Computed values

Li$_{2}$VO$_{3}$ in C2/c | r2SCAN+U | bulk modulus B$_{0}$: 114 GPa